Calculations on In₇Te₁₀ in R32 with r2SCAN+rVV10 yield an E_form of -0.42 eV atom⁻¹.
With DFT (r2SCAN), we obtain for Zr₃Co₂CuSn₃ in Imm2 an E_form of -0.49 eV atom⁻¹.
Calculations on LiAlC in F4̄3m with r2SCAN+rVV10 yield an E_form of -0.21 eV atom⁻¹.
Calculations on Ba₂₄CuHf₅O₃₆ in P1̄ with r2SCAN0 yield an E_form of -2.97 eV atom⁻¹.
With r2SCAN+rVV10, we obtain for Ba₃Pb₂O₃ in P4/nmm an E_form of -2.10 eV atom⁻¹.
With DFT (r2SCAN), we obtain for LiTa(BO₃)₂ in R3̄ an E_form of -2.73 eV atom⁻¹.
With HSE06+D3, we obtain for Cs₆As₂Se₇ in P2₁/m an E_form of -1.03 eV atom⁻¹.
With DFT (r2SCAN), we obtain for Ti₃TaSiB₇ in Cmcm an E_form of -0.97 eV atom⁻¹.